First-principles data

- YAu2Ga3 in No. 12: r²SCAN unscreened plasma energy of free electrons 4.43 eV, least unscreened plasma energy over polarisations 3.26 eV, lowest plasmon 13.54 eV, plasmonic quality −ε1/ε2 at 633 nm 0.04, sunlight absorbed by an opaque piece 37 %, daylight through a 10 nm film 18 %
- Hf2RhPt in Pmc21: r²SCAN unscreened plasma energy of free electrons 3.32 eV, least unscreened plasma energy over polarisations 3.24 eV, lowest plasmon 14.15 eV, sunlight absorbed by an opaque piece 47 %, daylight through a 10 nm film 26 %, width of hyperbolic range 0.00 eV
- Ti5Si2Sb in No. 140: r²SCAN unscreened plasma energy of free electrons 2.43 eV, least unscreened plasma energy over polarisations 2.12 eV, lowest plasmon 18.32 eV, sunlight absorbed by an opaque piece 48 %, daylight through a 10 nm film 27 %, width of hyperbolic range 0.00 eV
- Pd6S in No. 163: r²SCAN unscreened plasma energy of free electrons 3.39 eV, least unscreened plasma energy over polarisations 3.05 eV, plasmonic quality −ε1/ε2 at 633 nm 0.25, sunlight absorbed by an opaque piece 40 %, daylight through a 10 nm film 26 %, width of hyperbolic range 0.00 eV
- BaLaPdS3 in No. 63: r²SCAN+rVV10 unscreened plasma energy of free electrons 1.87 eV, least unscreened plasma energy over polarisations 1.06 eV, lowest plasmon 1.27 eV, width of clear window above plasmon 0.05 eV, sunlight absorbed by an opaque piece 74 %, daylight through a 10 nm film 80 %
- Nb5RuIr4 in P4/mmm: r²SCAN unscreened plasma energy of free electrons 6.92 eV, least unscreened plasma energy over polarisations 5.79 eV, lowest plasmon 13.06 eV, sunlight absorbed by an opaque piece 35 %, daylight through a 10 nm film 13 %, width of hyperbolic range 0.00 eV
- Mg2Rh9Ir in No. 123: r²SCAN unscreened plasma energy of free electrons 4.85 eV, least unscreened plasma energy over polarisations 3.69 eV, lowest plasmon 22.29 eV, plasmonic quality −ε1/ε2 at 633 nm 0.93, sunlight absorbed by an opaque piece 22 %, daylight through a 10 nm film 14 %
- Ca3ZnIn12 in P4/mmm: r²SCAN unscreened plasma energy of free electrons 5.96 eV, least unscreened plasma energy over polarisations 4.47 eV, lowest plasmon 11.43 eV, plasmonic quality −ε1/ε2 at 633 nm 1.9, sunlight absorbed by an opaque piece 15 %, daylight through a 10 nm film 20 %